{"formula": "amorphous ternary oxide containing gallium and zinc in a mole ratio of 1 to 1", "case": "Ga atom (bonded to 4 O at 1.84 to 1.94 Å), defect-free, quenched sample 7", "xc": "DFT (r2SCAN)", "remark": "such values missed their lab check; a learned potential made the glass", "⁷¹Ga quadrupolar coupling constant C_Q [MHz]": 24.5, "quadrupole asymmetry parameter η": 0.24}
{"formula": "amorphous ternary oxide containing indium and gallium in a mole ratio of 1 to 5", "case": "Ga atom (bonded to 4 O; 3.88 Å from the defect) at an O vacancy (charge 0; the missing O was bonded to 3 Ga; nearest metals Ga at 1.5 Å, Ga at 1.5 Å, Ga at 3.4 Å, Ga at 3.7 Å and Ga at 3.7 Å)", "xc": "LAK on r²SCAN geometries", "remark": "such values missed their lab check; a learned potential made the glass; includes a lasting rearrangement of the glass", "⁷¹Ga quadrupolar coupling constant C_Q [MHz]": -20.3}
{"formula": "amorphous ternary oxide containing indium and gallium in a mole ratio of 1 to 2", "case": "Ga atom (bonded to 4 O at 1.78 to 1.84 Å), defect-free, quenched sample 7", "xc": "DFT (r2SCAN)", "remark": "such values missed their lab check; a learned potential made the glass", "⁷¹Ga quadrupolar coupling constant C_Q [MHz]": 9.9, "quadrupole asymmetry parameter η": 0.54}
{"formula": "amorphous In-Ga-Zn oxide (In:Ga:Zn = 1:4:1)", "case": "Ga atom (with a share of the trapped electrons; neighbours O at 1.88, 1.95 and 1.97 Å; nearest metal In at 2.91 Å; 1.35 Å from the defect) at an O vacancy with one H 2.6 Å away (charge -1; as H on metal; the missing O was bonded to 1 In and 2 Ga; the metals nearest to the vacant site are Ga at 1.4 Å, In at 1.9 Å, Ga at 2.1 Å, Zn at 3.1 Å and Ga at 3.4 Å)", "xc": "LAK on r²SCAN geometries", "remark": "such values missed their lab check; a learned potential made the glass; metals trap two of the electrons, and in HSE06 such forms are almost never as stable as charge +1", "⁷¹Ga quadrupolar coupling constant C_Q [MHz]": -22.8, "quadrupole asymmetry parameter η": 0.43}
{"formula": "amorphous ternary oxide containing gallium and zinc in a mole ratio of 5 to 1", "case": "Ga atom (bonded to 4 O and 1 H; to 5 O without the defect; 1.77 Å from the defect) at an O vacancy holding one H (charge +1; as H on metal; the missing O was bonded to 3 Ga; nearest metals Ga at 1.9 Å, Ga at 2.0 Å, Ga at 2.3 Å, Ga at 3.4 Å and Ga at 3.4 Å)", "xc": "LAK on r²SCAN geometries", "remark": "such values missed their lab check; a learned potential made the glass", "⁷¹Ga quadrupolar coupling constant C_Q [MHz]": 7.3}
{"formula": "a-InGaZnO (In:Ga:Zn = 2:3:1)", "case": "Ga atom (neighbours O at 1.78, 1.81 and 1.90 Å; H at 1.67 Å; nearest metal Ga at 3.09 Å; 1.67 Å from the defect) at an O vacancy holding one H (charge +1; as H on metal; the missing O was bonded to 2 In and 1 Ga; nearest metals Ga at 1.9 Å, In at 1.9 Å, In at 2.5 Å, Ga at 2.9 Å and Zn at 3.0 Å)", "xc": "DFT (r2SCAN)", "remark": "such values missed their lab check; a learned potential made the glass; the sign means little, as η is near 1", "⁷¹Ga quadrupolar coupling constant C_Q [MHz]": -25.3, "quadrupole asymmetry parameter η": 0.92}
{"formula": "glassy Ga2O3", "case": "Ga atom (bonded to 4 O; 3.05 Å from the defect) at interstitial H (charge -1; as H on metal; nearest metals Ga at 1.6 Å, Ga at 2.3 Å, Ga at 3.0 Å, Ga at 3.1 Å and Ga at 3.2 Å)", "xc": "HSE06 on r²SCAN geometries", "remark": "such values missed their lab check; a learned potential made the glass; usually not the lowest form at this charge", "⁷¹Ga quadrupolar coupling constant C_Q [MHz]": 21.4}
{"formula": "a-InGaZnO (In:Ga:Zn = 3:2:1)", "case": "Ga atom (bonded to 4 O at 1.84 to 1.96 Å), defect-free, quenched sample 6", "xc": "HSE06 on r²SCAN geometries", "remark": "such values missed their lab check; a learned potential made the glass", "⁷¹Ga quadrupolar coupling constant C_Q [MHz]": -22.1}
{"formula": "a-InGaZnO (In:Ga:Zn = 2:1:2)", "case": "Ga atom (bonded to 5 O; 3.38 Å from the defect) at an O vacancy holding two H (charge +2; as one H on metal and a hydroxyl; the missing O was bonded to 2 In and 1 Zn; nearest metals In at 1.8 Å, Zn at 2.5 Å, Zn at 2.7 Å, In at 2.8 Å and Zn at 3.2 Å)", "xc": "HSE06 on r²SCAN geometries", "remark": "such values missed their lab check; a learned potential made the glass; the structure isn't a minimum in HSE06; includes a lasting rearrangement of the glass", "⁷¹Ga quadrupolar coupling constant C_Q [MHz]": 18.7}
{"formula": "amorphous ternary oxide containing gallium and zinc in a mole ratio of 1 to 2", "case": "Ga atom (bonded to 4 O; 2.40 Å from the defect) at interstitial H (charge -1; as H on metal; nearest metals Ga at 1.6 Å, Ga at 2.4 Å, Zn at 3.0 Å, Zn at 3.2 Å and Zn at 3.3 Å)", "xc": "DFT (r2SCAN)", "remark": "such values missed their lab check; a learned potential made the glass; usually not the lowest form at this charge; includes a lasting rearrangement of the glass", "⁷¹Ga quadrupolar coupling constant C_Q [MHz]": 19.7, "quadrupole asymmetry parameter η": 0.73}
{"formula": "amorphous In-Ga-Zn oxide (In:Ga:Zn = 1:3:2)", "case": "Ga atom (bonded to 4 O at 1.79 to 1.90 Å), defect-free, quenched sample 8", "xc": "DFT (r2SCAN)", "remark": "such values missed their lab check; a learned potential made the glass", "⁷¹Ga quadrupolar coupling constant C_Q [MHz]": -21.5, "quadrupole asymmetry parameter η": 0.84}
{"formula": "amorphous Ga-Zn oxide (Ga:Zn = 2:1)", "case": "Ga atom (with a share of the trapped electrons; neighbours O at 1.85, 1.89 and 1.91 Å; nearest metal Ga at 2.44 Å; 1.5 Å from the defect) at an O vacancy (charge 0; the missing O was bonded to 2 Ga and 1 Zn; nearest metals Ga at 1.2 Å, Ga at 1.5 Å, Zn at 2.7 Å, Ga at 3.5 Å and Zn at 3.6 Å)", "xc": "DFT (r2SCAN)", "remark": "such values missed their lab check; a learned potential made the glass; includes a lasting rearrangement of the glass", "⁷¹Ga quadrupolar coupling constant C_Q [MHz]": -21.6, "quadrupole asymmetry parameter η": 0.36}
{"formula": "amorphous ternary oxide containing indium and gallium in a mole ratio of 2 to 1", "case": "Ga atom (bonded to 5 O; 3.99 Å from the defect) at an O vacancy (charge 0; the missing O was bonded to 3 In and 1 Ga; nearest metals In at 2.0 Å, In at 2.1 Å, In at 2.1 Å, Ga at 2.3 Å and Ga at 4.0 Å)", "xc": "HSE06 on r²SCAN geometries", "remark": "such values missed their lab check; a learned potential made the glass; it may ionize in a larger cell", "⁷¹Ga quadrupolar coupling constant C_Q [MHz]": -12.4}
{"formula": "amorphous ternary oxide containing indium and gallium in a mole ratio of 1 to 1", "case": "Ga atom (bonded to 4 O; 3.36 Å from the defect) at interstitial H (charge -1; as H on metal; nearest metals In at 1.7 Å, Ga at 2.7 Å, In at 2.8 Å, Ga at 2.8 Å and Ga at 3.4 Å)", "xc": "LAK on r²SCAN geometries", "remark": "such values missed their lab check; a learned potential made the glass; usually not the lowest form at this charge", "⁷¹Ga quadrupolar coupling constant C_Q [MHz]": -18.0}
{"formula": "amorphous ternary oxide containing indium and gallium in a mole ratio of 3 to 1", "case": "Ga atom (bonded to 4 O; 3.50 Å from the defect) at interstitial H (charge -1; as a hydroxyl; nearest metals Ga at 2.3 Å, In at 2.6 Å, In at 2.8 Å, Ga at 3.0 Å and In at 3.3 Å)", "xc": "HSE06 on r²SCAN geometries", "remark": "such values missed their lab check; a learned potential made the glass; the structure isn't a minimum in HSE06; it may ionize in a larger cell; metals trap two of the electrons, and in HSE06 such forms are almost never as stable as charge +1; includes a lasting rearrangement of the glass", "⁷¹Ga quadrupolar coupling constant C_Q [MHz]": -11.9}